Calculated properties

* a CuInP2S6-type monolayer of CuSbP2Se6, in a form with no polar shift, on the polar form's lattice: r2SCAN+rVV10 (remark: not checked against measurements) relative energy with respect to the polar structure 99.68 meV per 10-atom cell